Calculated properties

| crystal | symmetry | case | functional | remark | formation energy [eV per atom] |
|---|---|---|---|---|---|
| La4GeAsTe2 | P2/m | - | r²SCAN+rVV10 | - | -1.72 |
| Ba$_{2}$HgP$_{2}$ | Cmc2$_{1}$, orthorhombic | - | PBEsol | - | -0.88 |
| MgLa$_{2}$SiO$_{6}$ | R$\bar{3}$, rhombohedral | - | TM | - | -3.35 |
| Ba$_{5}$Sr$_{3}$Ca$_{2}$Zn$_{2}$ | I4mm, tetragonal | I4mm ordering, 53% unlike pairs | PET-OMat-S (machine-learned potential) | - | -0.05 |
| Ti4ZnSiC2 | P-6m2 | - | PET-OMat-S (machine-learned potential) | - | -0.71 |
| LaNiSb$_{2}$ | P4/nmm, tetragonal | - | optB88-vdW | doubtful: it includes the strain energy of another functional's geometry | -0.71 |
| cubic perovskite SrVO$_{3}$ | - | - | HSE06 | - | -2.78 |
| Zr5In2Ge | I4/mmm | - | PBEsol | - | -0.42 |
| InAl$_{4}$N$_{2}$P$_{3}$ | I$\bar{4}$m2, tetragonal | - | PBEsol | - | -0.57 |
| Ti$_{2}$ReGa$_{2}$ | P4/mbm, tetragonal | - | optB88-vdW | doubtful: it includes the strain energy of another functional's geometry | -0.35 |
| Sc5SiTe4 | I4/m | - | r2SCAN | - | -1.26 |
| Sr$_{2}$BaPBi | P4/mmm, tetragonal | - | TM | - | -0.90 |
| Sc$_{2}$GeS | P3m1, trigonal | - | LDA | doubtful: it includes the strain energy of another functional's geometry | -1.39 |
| In$_{2}$Ga$_{2}$PAsSb$_{2}$ | Amm2, orthorhombic | - | PBEsol+D3(BJ) | doubtful: it includes the strain energy of another functional's geometry | -0.07 |
| Mn3Fe3Co2Pt2 | P4mm | - | PET-OMat-S (machine-learned potential) | - | -0.08 |
| SrMnSeO6 | P312 | - | LDA | doubtful: it includes the strain energy of another functional's geometry | -1.92 |